Simulation summary

r2SCAN meta-GGA run on ScZrRu2(110) surface (Fm-3m, #225), 4.5 Å thick finished: average DOS within approximately ±0.2 eV of the Fermi level = 1.095 states/eV per atom
AM05 run on Co2AgS4 (I41/amd), Bi substituting for Ag, 1 in 4 (remark: doubtful: it includes the strain energy of another functional's geometry) finished: substitutional energy = 0.65 eV
MS-B86bl run on Sr2Rh, (111)-oriented slab, thickness ≈ 8 Å, Ca substituted for the outermost Sr finished: WF = 2.46 eV
GGA-PBEsol run on VAlO3 (P2_1/m, #11) (remark: not the ground state) finished: formation energy = -2.52 eV per atom